DFT results

Compound  Symmetry  Case  Theory  Remark  Result
InP  F-43m, no. 216  perfect dislocation of 60° character, Burgers vector 1/2⟨110⟩, line along ⟨110⟩, glide plane (111), core structure: glide set, with a 5/7 ring and a single period, dipole array with cores 20 Å apart  r²SCAN  not checked against measurements  shortest In-P bond (at the In core) 2.48 Å; longest In-P bond (at the In core) 2.73 Å; In-In bond length (at the In core) 2.75 Å
V_O defect in the interface region of a-HfO2 on a-SiO2  -  0.3 Å into the amorphous HfO2 from interface 1, at a site bonded to 1 Hf + 1 Si  TASK  one site in one model; a metastable level in HSE06; the same calculation in HSE06 missed its lab check  transition level above valence band of amorphous HfO2 (+1/0) 1.93 eV